First-principles data

H interstitial in amorphous In-Ga-Zn-O (In:Ga:Zn = 1:1:2), mean over samples, Fermi level at the conduction band minimum, against ½H2 by r²SCAN (remark: a learned potential made the glass; the activation energy is too high, to judge by measurements) => ΔEf(min) + ΔEm(long-range) for charge state +1 0.01 eV
interstitial H in amorphous In-Ga-O with an In/Ga atomic ratio of 2/1, 180-atom sample no. 6, Fermi level at the conduction band minimum, against ½H2 by r²SCAN (remark: a learned potential made the glass; the activation energy is too high, to judge by measurements) => ΔEf(min) + ΔEm(long-range) for charge state +1 0.01 eV